First-principles data

Compound	System	Method	Remark	Oxygen-17 quadrupolar coupling C_Q [MHz]
amorphous InGaZnO4 of low density (4.75 g/cm³)	O atom (bonded to 1 Ga and 2 Zn; 3.24 Å from the defect) at an O vacancy (charge +2; the missing O was bonded to 1 In, 1 Ga and 1 Zn; nearest metals In at 2.4 Å, Zn at 2.5 Å, Ga at 3.0 Å, Ga at 3.4 Å and Zn at 3.8 Å)	HSE06 on r2SCAN geometries	such values missed their lab check; a learned potential made the glass; includes a lasting rearrangement of the glass	5.08